Formula	Symmetry	System	Functional	Remark	Result
IrPt3Ge4	Pm	neutral Pt vacancy defect (VPt) (site 2 of 3), 32-atom cell, μ_i = μ_i(pure element)	r2SCAN	-	defect formation energy 1.43 eV
SrFeRhAs2(100)	I-4m2	t_film = 6.0 Å	HSE06	doubtful	work function 3.67 eV
Ba2Ag3GaAl4	P-4m2	-	HISS	-	elastic constant C33 69.12 GPa; elastic constant C44 29.75 GPa; Poisson's ratio (Hill average) 0.306
YAgSSe	P21	-	PET-MAD-S 1.6 (machine-learned potential)	-	shear modulus (Hill average) 29.79 GPa; Young's modulus (Hill average) 77.05 GPa; Poisson's ratio (Hill average) 0.293; longitudinal speed of sound in a polycrystal 4.302 km/s; transverse speed of sound in a polycrystal 2.326 km/s; elastic Debye temperature 270.9 K
Ti2VSi2Ge	Cmmm	-	optPBE-vdW	doubtful: it includes the strain energy of another functional's geometry	energy of formation -0.35 eV per atom
RuCo3(10-10)	P-3m1	t_film = 6.7 Å	PBEsol	-	density of states within about 0.2 eV of the Fermi level 1.170 states/eV per atom; spin polarisation near the Fermi level -38.60 %; largest spin moment on one atom 1.846 μB
WFeCo2	P4/mmm	Zn incorporated on the Fe sublattice (ZnFe), 1 of 8 replaced	PBEsol	-	substitution energy 0.70 eV
W2Co3Cu2Ni	C2	-	PBEsol	-	volume 11.8 Å³ per atom
Mg5Hf3(110)	P4/mmm	t_film = 11.0 Å	MS0	-	work function 3.70 eV
Pb5SnSe6	Amm2	-	rev-vdW-DF2	doubtful	mean electron mass 0.12 electron masses
Ag3SnSe3	R-3	Ga incorporated on the Sn sublattice (GaSn), 1 of 4 replaced	optB86b-vdW	doubtful: the cells may differ in a second way, such as a distortion that only some of them made, so their differences needn't come from the stated change	density of states within about 0.4 eV of the Fermi level 0.260 states/eV per atom
BaCa	P4/nmm	(100) surface, 9.3 Å film	HSE12s	doubtful: it includes the strain energy of another functional's geometry	surface energy 0.38 J/m²